First-principles data

clean Si(001) 2×1 surface, four-dimer cell, neutral Te atom on Si's site, 1.18 nm² cell / r2SCAN+rVV10 (remark: this method missed its lab check) / ΔE(9→2), negative when favorable: -1.46 eV / third-layer segregation energy between the dimer rows, referenced to the ninth layer, negative if favourable: -0.69 eV / E(layer 4, between dimer rows) − E(layer 9): -0.57 eV / segregation energy from the ninth to the sixth atomic layer, negative if favourable: -0.28 eV
clean diamond(001)-2×1, neutral S atom on C's site, 1.01 nm² cell / r2SCAN+rVV10 (remark: this method missed its lab check; a carrier lies partly on the slab's underside; a structure isn't fully relaxed; its electronic state is in doubt; the reference's carrier lies at the surface, so it depends on that one's depth) / ΔE(9→2), negative when favorable: -6.12 eV